Task: estimate the r2SCAN+rVV10 result for a free-standing (-111) film of 6 cation layers cut from monoclinic (P21/c) ZrO2 (with 2 H2O taken up on each face, doped with 1 Si for Zr per 44 Å² cell, dopants in the outermost cation layer) (remark: not checked against measurements; includes a lasting rearrangement of the host).
Answer: mean effective coordination number of Si 4.0, mean bond length of Si 1.625 Å, mean Bader charge of Si 3.21 e and mean change in the bond vectors far from the dopants 0.02 Å